DFT results

PBEsol ΔSCF on r2SCAN+rVV10 geometries predicts that a C atom (in CH3; bonded to 3 H, and to Si of the surface) of reacted AlMe3 (split into C2H6Al (on O) and CH3 (on Si)) on amorphous SiO2 with 4.1 Si-CH3 per nm² (coverage 0.69 per nm²) (remark: its lab check passed, but had no case like this; one small patch, and a learned potential made the glass; other products may be lower) has a core-level C 1s binding energy (from the vacuum level of the adsorbate-free surface, calibrated to one measured line) of 289.27 eV.
PBEsol ΔSCF on r2SCAN+rVV10 geometries predicts that a C atom (bonded to H and 2 C, and to Ru of the surface) of intact adsorbed Ru(EtCp)2 on bare RuAl(110) (coverage 1.00 per nm²) (remark: its lab check passed, but had no case like this; partly dissociated, with a bond stretched by over 18%; at best metastable, as a reacted form is lower) has a core-level C 1s binding energy (from the Fermi level, calibrated to one measured line) of 284.52 eV.
RPBE ΔSCF on r2SCAN+rVV10 geometries predicts that a C atom (in C6H18HfN3; bonded to 3 H and N; C-N 1.45 Å) of the adsorbed product of the step Hf(NMe2)4 → Hf(NMe2)3* + NMe2* on bare Mo(110) (coverage 0.89 per nm²) (remark: its lab check passed, but had no case like this; the product may have lower forms; the hole is probably overscreened in this small cell; a charge-transfer final state, so the main line may lie higher) has a core-level C 1s binding energy (from the Fermi level, calibrated to one measured line) of 285.86 eV.
HSE06 ΔSCF on r2SCAN+rVV10 geometries predicts that a C atom (in C6H15O3Si; bonded to 2 H, O and C; one of 2 alike) of reacted Si(OEt)4 (split into C6H15O3Si (on Si) and C2H5O (on Si)) on clean Si(100)-p(2×2) with buckled dimers (coverage 0.85 per nm²) (remark: its lab check passed, but had no case like this; other products may be lower; less sure, as electrons probably drifted into a level that the hole pulls down) has a core-level C 1s binding energy (from the vacuum level of the adsorbate-free surface, calibrated to one measured line) of 292.91 eV.
RPBE ΔSCF on r2SCAN+rVV10 geometries predicts that a C atom (in C12H13Ru; bonded to H and 2 C, and to 2 Ru of the surface; one of 2 alike) of reacted (benzene)(1,3-cyclohexadiene)ruthenium (split into C12H13Ru (on Ru) and H (on Ru)) on uncovered (0001) face of ruthenium (coverage 0.99 per nm²) (remark: its lab check passed, but had no case like this; other products may be lower) has a core-level C 1s binding energy (from the Fermi level, calibrated to one measured line) of 284.70 eV.
HSE06 ΔSCF on r2SCAN+rVV10 geometries gives a C atom (bonded to 3 H and C) of intact adsorbed SiMe3(OEt) on amorphous HfO2 with 6.7 OH per nm² (coverage 0.84 per nm²) (remark: its lab check passed, but had no case like this; one small patch, and a learned potential made the glass) a core-level C 1s binding energy (from the vacuum level of the adsorbate-free surface, calibrated to one measured line) of 289.78 eV.
r2SCAN ΔSCF on r2SCAN+rVV10 geometries predicts that a C atom (bonded to 2 H and 2 C; one of 2 alike) of intact adsorbed BuOH on clean TiN(100) surface (coverage 0.86 per nm²) (remark: its lab check passed, but had no case like this; the hole is probably overscreened in this small cell) has a core-level C 1s binding energy (from the Fermi level, calibrated to one measured line) of 286.53 eV.
RPBE ΔSCF on r2SCAN+rVV10 geometries gives a C atom (bonded to O and Mo, and to Ni of the surface) of intact adsorbed Mo(CO)6 on bare (010) surface of NiSi (space group Pnma, b < a and b < c) (coverage 0.89 per nm²) (remark: its lab check passed, but had no case like this; the thin slab distorts; the surface is metastable, as it has a lower form; at best metastable, as a reacted form is lower; a bond of the surface opens) a core-level C 1s binding energy (from the Fermi level, calibrated to one measured line) of 285.25 eV.
RPBE ΔSCF on r2SCAN+rVV10 geometries gives a C atom (bonded to 3 H and C) of intact adsorbed EtOH on uncovered (111) face of aluminum (coverage 0.91 per nm²) (remark: its lab check passed, but had no case like this; the hole is probably overscreened in this small cell) a core-level C 1s binding energy (from the Fermi level, calibrated to one measured line) of 286.01 eV.
PBEsol ΔSCF on r2SCAN+rVV10 geometries gives a C atom (bonded to 2 H, C and Al; one of 3 alike) of intact adsorbed AlEt3 on hydroxylated α-Al2O3(0001) (15.3 bridging OH/nm²) (coverage 0.73 per nm²) (remark: its lab check passed, but had no case like this) a core-level C 1s binding energy (from the vacuum level of the adsorbate-free surface, calibrated to one measured line) of 287.69 eV.
HSE06 ΔSCF on r2SCAN+rVV10 geometries gives a C atom (bonded to 2 H and C, and to Ga of the surface) of intact adsorbed C2H4 on amorphous InGaZnO4 bearing 6.9 OH groups per square nanometer (coverage 0.86 per nm²) (remark: its lab check passed, but had no case like this; one small patch, and a learned potential made the glass; the surface is metastable, as it has a lower form; a bond of the surface opens) a core-level C 1s binding energy (from the vacuum level of the adsorbate-free surface, calibrated to one measured line) of 288.70 eV.
PBEsol ΔSCF on r2SCAN+rVV10 geometries gives a C atom (bonded to 3 C and S) of gaseous tert-butanethiol (tBuSH) (isolated molecule) a core-level C 1s binding energy (from the vacuum level, calibrated to one measured line) of 291.65 eV and a core-level C 1s binding-energy shift (relative to C bonded to 4 H in gaseous CH4) of 0.81 eV.